Simulation summary

When rhombohedral CaYTe2 [R-3m, no. 166] is calculated with r²SCAN+rVV10, the interband ε2 (0.5 eV) is 0.06, the interband ε2 (0.75 eV) is 0.14, the interband ε2 (1 eV) is 8.3, the interband ε2 (1.25 eV) is 2.8, the interband ε2 (1.5 eV) is 1.7 and the interband ε2 (2 eV) is 1.6.

We ran r²SCAN+rVV10 on monoclinic C8H7FO3 [C2, no. 5] and found that its electron density of states mass is 1.7 m_e, its effective density of conduction states at 300 K is 5.4e+19 per cm³, its distance to the next conduction band is 0.23 eV, its hole mass is 3.2 m_e, its hole density of states mass is 5.4 m_e and its effective density of valence states at 300 K is 3.2e+20 per cm³.